Computed values

DFT-r2SCAN run on rutile TiO2 in P42/mnm, Fe on Ti's site finished: local magnetic moment on the Fe atom in charge state +1, within its PAW sphere = 2.45 μB, local magnetic moment on the Fe atom in charge state 0, within its PAW sphere = 3.32 μB, local magnetic moment on the Fe atom in charge state -1, within its PAW sphere = 4.08 μB, local magnetic moment on the Fe atom in charge state -2, within its PAW sphere = 3.65 μB
DFT-r2SCAN run on YAG (Y3Al5O12) in Ia-3d, Fe on Y's site finished: local magnetic moment on the Fe atom in charge state -1, within its PAW sphere = 3.67 μB, local magnetic moment on the Fe atom in charge state -2, within its PAW sphere = 3.06 μB